First-principles data

| compound | space group | case | theory | electron affinity [eV] |
|---|---|---|---|---|
| CaMgO4 | P21/c, #14 | (001) surface, 5.2 Å thick layer | HSE06@PBE | 1.07 |